Computed values

HSE06 hybrid DFT predicts that an O vacancy (charge +1; the missing O was bonded to 1 In, 1 Ga and 2 Zn; nearest metals Ga at 1.9 Å, Zn at 2.0 Å, Zn at 2.3 Å, In at 2.5 Å and Zn at 3.0 Å) in a-InGaZnO4 cooled at a rate of 3 × 10¹² K/s (remark: not checked against measurements; a learned potential made the glass) has a ΔE vs. the mean of the q+1 and q−1 charge states (state q never stable if ΔE > 0) of 0.87 eV.